DFT results

Pb2ZrO6 [Pbcn] | r²SCAN | bulk modulus: 138 GPa
CaCeY7Mn7O24 [P1] | r²SCANh | largest atomic moment: 3.35 μB | magnetisation: 0.71 T
La-Pt compound LaPt [Cmcm] | r²SCAN | formation energy: -1.27 eV per atom; vs expt.: formation enthalpy = -199 kJ/mol (298 K, high temperature calorimetry)
Ge2AsTe3Cl [R-3m] | r²SCAN+D4 | magnetic moment: 0.00 μB per atom
Mo4SiSe8 [F-43m], (1 1 1)-oriented surface | r²SCAN+rVV10 | surface energy: 0.81 J/m²
YScWN4 [Pnma] | r²SCAN | volume: 14.3 Å³ per atom
Ca3LaN3 (calcium lanthanum nitride) [P63/mmc], ion: Ca, by: vacancy, directions: 1 | r²SCAN (on a learned potential's structures, which DFT didn't relax again where its forces were small, with any size correction from that potential's own relaxations) | migration barrier for Ca by vacancies along the easiest path: 1.00 eV
YBiSc2S6 (yttrium bismuth scandium sulfide) [R3] | r²SCAN | bulk modulus: 75 GPa
Ti13Pt19N6 [Pm-3m], (110) surface | r²SCAN | work function: 4.46 eV
NiMnF8 (nickel manganese fluoride) [Imm2], start: r²SCAN | DFT (r²SCAN) | band gap of the r2SCAN run from which G0W0 starts: 0.84 eV
TlLa4AlTiTa4O20 [P21] | r²SCAN | flatness of the equilibrium shape: 1.3
TaVBC [Cmcm] | GGA-PBEsol | magnetic moment: 0.00 μB per atom